formula, system, theory, distance from the W solute to the nearest Si atom [Å], distance from the W solute to the nearest Ti atom [Å], Bader charge on the W solute atom [e], V_Voronoi of the W solute [Å³]
W replacing Ti at the (113) twin boundary in C54-phase TiSi2, "most stable site, one solute atom per 0.72 nm², with a the shortest axis and c the longest", r²SCAN, 2.47, 3.11, -0.01, 14.3